Within WC, Na substituting for In (NaIn) in damiaoite (PtIn₂) (substituted fraction x = 1/16) (remark: doubtful: it includes the strain energy of another functional's geometry) is found to have a substitution energy of 0.56 eV. Within DFT-LDA, Si substituting for P (site 2 of 2) in Al7P4As3 in R3 (1 in 12) (remark: doubtful: it includes the strain energy of another functional's geometry) is found to have a substitution energy of 2.54 eV. Within r²SCAN-L, Cu substituting for Co (CuCo) in rubidium cobalt fluoride in P4/mmm (substituted fraction x = 1/6) (remark: doubtful: it includes the strain energy of another functional's geometry) is found to have a substitution energy of -0.16 eV. Se substituting for P (SeP) (site 1 of 6) in In₄Al₃P₆Sb in P1 (substituted fraction x = 1/12) was studied in PET-OMAD-S (machine-learned potential), where its substitution energy equals -0.33 eV. Sn substituting for Ge (SnGe) in GeSi₇ in Pmn2₁ (substituted fraction x = 1/4) was studied in GGA-PBEsol, where its substitution energy equals 0.47 eV. Within PET-OMat-S (machine-learned potential), Ag substituting for Mg (AgMg) in chalcopyrite magnesium silicon phosphide in I4̄2d (substituted fraction x = 1/10) is found to have a substitution energy of 1.54 eV. Within GGA-PBEsol, P substituting for O (site 5 of 8) in BaHf2O5 in C2/m (1 in 30) is found to have a substitution energy of 6.54 eV. Ta substituting for Sc in Y2ScAg in P4/mmm (1 in 8) was studied in r²SCAN+SOC (remark: doubtful: it includes the strain energy of another functional's geometry), where its substitution energy equals 0.66 eV. Cd substituting for Si (CdSi) in ThSi2-type yttrium disilicide (substituted fraction x = 1/20) was studied in DFT-LDA (remark: doubtful: it includes the strain energy of another functional's geometry), where its substitution energy equals 0.24 eV. Within HSE06 hybrid DFT, Al substituting for Ge (AlGe) (site 5 of 5) in Sn₃Ge₅Si₄ in Cm (substituted fraction x = 1/15) (remark: doubtful) is found to have a substitution energy of 0.36 eV. Si substituting for Zn (SiZn) in chalcopyrite zinc tin phosphide (substituted fraction x = 1/8) was studied in GGA-PBEsol, where its substitution energy equals 1.47 eV. Pb substituting for Ta (Pb_Ta) in trirutile Ta₂VO₆ (substituted fraction x = 1/8) was studied in HSE06 hybrid DFT (remark: not the ground state; doubtful: it includes the strain energy of another functional's geometry), where its substitution energy equals 6.25 eV. Within r²SCAN+rVV10, Sb substituting for Se (SbSe) (site 3 of 4) in TiMo₃Se₈ in Pmm2 (substituted fraction x = 1/16) is found to have a substitution energy of 2.04 eV. Within optB86b-vdW, Al substituting for Co (AlCo) in C15 TiCo₂ in Fd3̄m (substituted fraction x = 1/16) (remark: doubtful: it includes the strain energy of another functional's geometry) is found to have a substitution energy of -0.44 eV. Within HSE06 hybrid DFT, Cr substituting for Al (CrAl) in delafossite silver aluminum oxide in R3̄m (substituted fraction x = 1/16) (remark: doubtful: it includes the strain energy of another functional's geometry) is found to have a substitution energy of 1.89 eV. Within HSE06 hybrid DFT, Mo substituting for Si (MoSi) in CdI2-type silicon disulfide (substituted fraction x = 1/9) (remark: doubtful: it includes the strain energy of another functional's geometry) is found to have a substitution energy of 0.68 eV. Within GGA-PBEsol, P substituting for S (site 1 of 3) in a sheet of ZrSnTeS3 (1 in 18) is found to have a substitution energy of 2.15 eV. Within SCAN+rVV10, Mn substituting for Se (MnSe) (3-fold site) in Bi₂Se₃O₁₀ in C2/c (substituted fraction x = 1/6) (remark: doubtful: it includes the strain energy of another functional's geometry) is found to have a substitution energy of -2.53 eV. Ag substituting for Ti (AgTi) (site 1 of 2) in D024 TiPt₃ (substituted fraction x = 1/8) was studied in GGA-PBEsol, where its substitution energy equals 4.01 eV. Within BLYP, O substituting for N in Ti4MoC4N in R-3m (1 in 4) (remark: doubtful: it includes the strain energy of another functional's geometry) is found to have a substitution energy of -2.09 eV. Within SG4, W substituting for Ta (next to 8 Ta) in Ta8Pt in Fmmm (1 in 32) (remark: doubtful: it includes the strain energy of another functional's geometry) is found to have a substitution energy of -0.15 eV. Fe substituting for Ni (site 1 of 2) in Ni6CuGe in P-6m2 (1 in 18) was studied in MS-PBEl (remark: doubtful: it includes the strain energy of another functional's geometry), where its substitution energy equals -0.09 eV. Within DFT-LDA, Sn substituting for As (SnAs) (site 5 of 5) in GaAl₅As₅Sb in Pm (substituted fraction x = 1/20) (remark: doubtful: it includes the strain energy of another functional's geometry) is found to have a substitution energy of 2.10 eV. Within DFT-LDA, Mn substituting for Co in CsCl-type CoSi in Pm-3m (1 in 16) (remark: doubtful) is found to have a substitution energy of -0.20 eV. Ir substituting for Al (IrAl) in zinc aluminate spinel (substituted fraction x = 1/8) was studied in HSE06 hybrid DFT, where its substitution energy equals 6.52 eV. Within r2SCAN meta-GGA, Zn substituting for Ca (ZnCa) in Ca₃AlO in Pm3̄m (substituted fraction x = 1/24) (remark: doubtful) is found to have a substitution energy of 1.91 eV. Within r²SCAN+D3(BJ)-ATM, Bi substituting for S (BiS) in gallium(II) sulfide in R3̄m (substituted fraction x = 1/26) is found to have a substitution energy of 3.10 eV. Within HSE06 hybrid DFT, Pb substituting for Ge in YCu6Ge2 in P4/mmm (1 in 8) is found to have a substitution energy of 1.47 eV. I substituting for Se (ISe) (site 2 of 3) in monoclinic arsenic selenide in P2₁/c (substituted fraction x = 1/24) was studied in PET-OMat-S (machine-learned potential) (remark: doubtful: it includes the strain energy of another functional's geometry), where its substitution energy equals 0.44 eV. Within r²SCAN+D3(BJ)-ATM, Ti substituting for Tl in Li2AgTlCl6 in R3 (1 in 4) is found to have a substitution energy of -3.87 eV. Y substituting for Hf (YHf) in MnHfF₆ in Fm3̄m (substituted fraction x = 1/4) was studied in r²SCAN+rVV10, where its substitution energy equals 0.44 eV. Zr substituting for Mo in β-MoB2 in R-3m (1 in 8) was studied in DFT-LDA (remark: doubtful: it includes the strain energy of another functional's geometry), where its substitution energy equals -0.54 eV.